compound; system; method; remark; result
(001)-oriented polar orthorhombic ZrO2 (space group Pca2_1) between short-circuited (110)-oriented tungsten electrodes; 8 cation planes thick, bcc W strained to fit the film, abrupt single-domain model, polarization counted from cubic fluorite, with 1 O removed for each outermost cation at its top interface, polarized toward the top interface, planes counted from the interface that the polarization points away from; r2SCAN+rVV10; not checked against measurements; "average atoms-in-molecules (AIM) charge per cation in cation layer 7 2.66 e; average atoms-in-molecules (AIM) charge per cation in cation layer 8 1.92 e"
a shorted capacitor of polar (Pca21) HfO2 (001) between Ru(0001) electrodes; 8 cation planes thick, hcp Ru strained to fit the film, abrupt single-domain model, polarization counted from cubic fluorite, polarized from bottom to top, with one O moved from the film's outermost layer into the electrode at the bottom interface, one per 79 Å², neutral cell, planes counted from the interface that the polarization points away from; r2SCAN+rVV10; "not checked against measurements; the electrode is strained by up to 6.4%; the moved atom left the layer that it was put in"; "average atoms-in-molecules (AIM) charge per cation in cation layer 7 2.65 e; average atoms-in-molecules (AIM) charge per cation in cation layer 8 2.41 e"
a shorted capacitor of polar (Pca21) Hf0.5Zr0.5O2 (001) between Mo(110) electrodes; 8 cation planes thick, ordered alloy, bcc Mo strained to fit the film, abrupt single-domain model, polarization counted from cubic fluorite, with Zr in place of all the outermost cations at its top interface, polarized away from the top interface, planes counted from the interface that the polarization points away from; r2SCAN+rVV10; not checked against measurements; "average atoms-in-molecules (AIM) charge per cation in cation layer 7 2.66 e; average atoms-in-molecules (AIM) charge per cation in cation layer 8 2.27 e"
shorted TiC/PbZr0.5Ti0.5O3/TiC ferroelectric capacitor (tetragonal P4mm film, all layers (001)-oriented); 16 cation planes thick, ending in (Zr,Ti)O2 below and PbO above, ordered alloy, rock-salt TiC strained to fit the film, abrupt single-domain model, polarized away from the top interface, planes counted from the interface that the polarization points away from; r2SCAN+rVV10; "not checked against measurements; the electrode is strained by up to 7.7%"; "average atoms-in-molecules (AIM) charge per cation in cation layer 7 1.40 e; average atoms-in-molecules (AIM) charge per cation in cation layer 8 2.47 e; average atoms-in-molecules (AIM) charge per cation in cation layer 9 1.40 e; average atoms-in-molecules (AIM) charge per cation in cation layer 10 2.47 e; average atoms-in-molecules (AIM) charge per cation in cation layer 11 1.40 e; average atoms-in-molecules (AIM) charge per cation in cation layer 12 2.47 e"
(001)-oriented polar orthorhombic ZrO2 film (space group Pca2_1) between two short-circuited RhAl(110) electrodes; 8 cation planes thick, CsCl-type RhAl strained to fit the film, abrupt single-domain model, polarization counted from cubic fluorite, polarized from bottom to top, with one O moved from the film's outermost layer into the electrode at the top interface, one per 80 Å², neutral cell, planes counted from the interface that the polarization points away from; r2SCAN+rVV10; "not checked against measurements; an electrode reconstructed; the defect may be spread over several sites"; "average atoms-in-molecules (AIM) charge per cation in cation layer 7 2.67 e; average atoms-in-molecules (AIM) charge per cation in cation layer 8 2.36 e"
ferroelectric o-phase (Pca21) Hf0.5Zr0.5O2 (001) layer between two grounded O-terminated RuO2 (100) contacts; 8 cation planes thick, ordered alloy, rutile RuO2 strained to fit the film, abrupt single-domain model, polarization counted from cubic fluorite, with 1/2 O removed and 1/2 F added for each outermost cation at its top interface, polarized away from the top interface, planes counted from the interface that the polarization points away from; r2SCAN+rVV10; not checked against measurements; "average atoms-in-molecules (AIM) charge per cation in cation layer 7 2.66 e; average atoms-in-molecules (AIM) charge per cation in cation layer 8 2.62 e"
a shorted capacitor of wurtzite Al0.67Sc0.33N (0001) between Pt(111) electrodes; 8 cation planes thick, ordered alloy with zigzag chains of the rarer cation, fcc Pt strained to fit the film, abrupt single-domain model, with Al in place of the metal of the electrode's first plane at its top interface, polarized away from the top interface, planes counted from the interface that the polarization points away from; r2SCAN+rVV10; "not checked against measurements; an electrode reconstructed"; "average atoms-in-molecules (AIM) charge per cation in cation layer 7 2.23 e; average atoms-in-molecules (AIM) charge per cation in cation layer 8 2.18 e"
tetragonal P4mm PbZr0.5Ti0.5O3(001) ferroelectric capacitor with Pt(001) electrodes under short-circuit boundary conditions; 16 cation planes thick, ending in (Zr,Ti)O2 below and PbO above, ordered alloy, fcc Pt strained to fit the film, abrupt single-domain model, polarized toward the top interface, planes counted from the interface that the polarization points away from; r2SCAN+rVV10; not checked against measurements; "average atoms-in-molecules (AIM) charge per cation in cation layer 7 2.46 e; average atoms-in-molecules (AIM) charge per cation in cation layer 8 1.40 e; average atoms-in-molecules (AIM) charge per cation in cation layer 9 2.46 e; average atoms-in-molecules (AIM) charge per cation in cation layer 10 1.40 e; average atoms-in-molecules (AIM) charge per cation in cation layer 11 2.46 e; average atoms-in-molecules (AIM) charge per cation in cation layer 12 1.40 e"
a shorted capacitor of polar (Pca21) HfO2 (001) between Ti-ended TiN(111) electrodes; 8 cation planes thick, rock-salt TiN strained to fit the film, abrupt single-domain model, polarization counted from cubic fluorite, with 1/2 O removed and 1/2 F added for each outermost cation at its top interface, polarized toward the top interface, planes counted from the interface that the polarization points away from; r2SCAN+rVV10; not checked against measurements; "average atoms-in-molecules (AIM) charge per cation in cation layer 7 2.63 e; average atoms-in-molecules (AIM) charge per cation in cation layer 8 1.68 e"
short-circuited oxide capacitor of tetragonal PbTiO3 (001) (P4mm) on SrRuO3(001) and under SrMoO3(001), both electrodes with SrO termination; 17 cation planes thick, ending in TiO2, cubic perovskite SrRuO3 and cubic perovskite SrMoO3 strained to fit the film, abrupt single-domain model, polarized away from the top interface, planes counted from the interface that the polarization points away from; r2SCAN+rVV10; not checked against measurements; "average atoms-in-molecules (AIM) charge per cation in cation layer 7 2.30 e; average atoms-in-molecules (AIM) charge per cation in cation layer 8 1.43 e; average atoms-in-molecules (AIM) charge per cation in cation layer 9 2.30 e; average atoms-in-molecules (AIM) charge per cation in cation layer 10 1.43 e; average atoms-in-molecules (AIM) charge per cation in cation layer 11 2.30 e; average atoms-in-molecules (AIM) charge per cation in cation layer 12 1.43 e"
a shorted capacitor of tetragonal (P4mm) PbZr0.5Ti0.5O3 (001) between Rh(001) electrodes; 16 cation planes thick, ending in (Zr,Ti)O2 below and PbO above, ordered alloy, fcc Rh strained to fit the film, single domain, polarized toward the top interface, planes counted from the interface that the polarization points away from; r2SCAN+rVV10; "not checked against measurements; the electrode is strained by up to 6.0%"; "average atoms-in-molecules (AIM) charge per cation in cation layer 7 2.46 e; average atoms-in-molecules (AIM) charge per cation in cation layer 8 1.40 e; average atoms-in-molecules (AIM) charge per cation in cation layer 9 2.46 e; average atoms-in-molecules (AIM) charge per cation in cation layer 10 1.40 e; average atoms-in-molecules (AIM) charge per cation in cation layer 11 2.46 e; average atoms-in-molecules (AIM) charge per cation in cation layer 12 1.40 e"
tetragonal P4mm BaTiO3(001) ferroelectric capacitor with Pt(001) electrodes under short-circuit boundary conditions; 17 cation planes thick, ending in TiO2, fcc Pt strained to fit the film, abrupt single-domain model, with Nb in place of all the outermost cations at its top interface, polarized toward the top interface, reached by spontaneous reversal from the opposite polarity, planes counted from the interface that the polarization points away from; r2SCAN+rVV10; not checked against measurements; "average atoms-in-molecules (AIM) charge per cation in cation layer 7 2.28 e; average atoms-in-molecules (AIM) charge per cation in cation layer 8 1.56 e; average atoms-in-molecules (AIM) charge per cation in cation layer 9 2.28 e; average atoms-in-molecules (AIM) charge per cation in cation layer 10 1.56 e; average atoms-in-molecules (AIM) charge per cation in cation layer 11 2.28 e; average atoms-in-molecules (AIM) charge per cation in cation layer 12 1.56 e"